Q: What does rev-vdW-DF2 give for Sc substituting for one Mo atom at a depth of 1.7 Å in Si-terminated hexagonal MoSi2(10-11)?
A: The height of Sc relative to the top atomic plane of the clean surface is -1.26 Å, the Sc displacement from the ideal lattice site is 0.42 Å, the distance between Sc and the closest Si atom is 2.63 Å, the distance between Sc and the closest Mo atom is 3.15 Å, the Bader charge of the scandium atom is 1.33 e and the maximum host-atom displacement is 0.36 Å.

Task: estimate the rev-vdW-DF2 result for a single Sc dopant replacing a host atom 4.4 Å under the W(110) surface.
Answer: height of Sc relative to the top atomic plane of the clean surface -4.41 Å, Sc displacement from the ideal lattice site 0.01 Å, distance between Sc and the closest W atom 2.78 Å, Bader charge of the scandium atom 1.22 e and maximum host-atom displacement 0.04 Å